Calculated properties

formula, symmetry, functional, average electron effective mass [m₀]
Mg2BeTe3, "Cc, monoclinic", PBEsol+D3(BJ), 0.37